PBEsol on HSE06 geometries predicts that Y on Hf's site next to Zr on Hf's site in monoclinic HfO2 [P21/c] (charge 0, spin 1/2, about C1 symmetry, nucleus: Hf with 7 O at 2.04 to 2.21 Å, 2.14 Å from the atom with the most spin) has a net spin on the atom (in its Voronoi cell) of -0.010 electrons.